Simulation summary

At the r2SCAN level, W at the fcc Rh Σ5 (310)[001] symmetric tilt GB (substituting for Rh 2.3 Å from the boundary plane, one solute atom per 0.91 nm²) (remark: this method missed its lab check) shows a segregation energy from a substitutional site in bulk Rh (negative if bound) of -0.01 eV.